DFT results

RbNa2SbCl6 (R3) by r2SCAN+rVV10 → theoretical bandgap 3.88 eV
La3YV4O16 (C222) by HSE06 hybrid DFT → theoretical bandgap 4.56 eV